Calculated properties

Calculations on a two-dimensional structure of InSbTe₃ with PBE0@PBE (remark: doubtful) yield an ionization energy of 5.30 eV.
With PBE+D3(BJ), we obtain for the BaLa₂Cl₈ (100) surface (C2/m, No. 12) (t_film = 4.2 Å) an ionization energy of 7.05 eV.
Calculations on a two-dimensional structure of hexagonal gallium telluride (thickness of 3 layers) with PBE+D3(BJ) yield an ionization energy of 4.70 eV. In the lab, GaTe (C2/m) shows an ionisation energy of 4.95 eV.
Calculations on a two-dimensional structure of HfZrS₃Te (Cm, No. 8) (thickness of 5 layers) with r2SCAN meta-GGA (remark: doubtful: the smearing may have much effect on the result) yield an ionization energy of 5.14 eV.
Calculations on a two-dimensional structure of HfSSe (P3m1, No. 156) (thickness of 2 layers) with rVV10 yield an ionization energy of 5.81 eV.
With r2SCAN meta-GGA, we obtain for the (101̄0) surface plane of aluminum nitride (AlN) (t_film = 13.5 Å) an ionization energy of 5.80 eV. In the lab, AlN (P63mc) shows an ionisation energy of 9.5 eV (air-exposed epitaxial film, unchanged after sputter and anneal, synchrotron ARUPS).
Calculations on a two-dimensional structure of lead sulfide (PbS) with r2SCAN meta-GGA yield an ionization energy of 4.64 eV.
With DFT-LDA, we obtain for the GaAlAsSb (112̄0) surface (P3m1, No. 156) (t_film = 6.3 Å) an ionization energy of 5.24 eV.
With WC, we obtain for the (110) surface of InN (F-43m) (3.6 Å film) an ionization energy of 5.51 eV.
Calculations on the CdHgZnTe₃ (100) surface (Imm2, No. 44) (t_film = 4.5 Å) with RPBE yield an ionization energy of 5.05 eV.
Calculations on the (100) surface plane of strontium chloride (SrCl₂) (Pnnm, No. 58) (t_film = 6.6 Å) with HSE06@PBE yield an ionization energy of 8.47 eV.
Calculations on the Na₃LiAgCl₃Br₂ (100) surface (Imm2, No. 44) (t_film = 7.9 Å) with HSE06 hybrid DFT yield an ionization energy of 6.52 eV.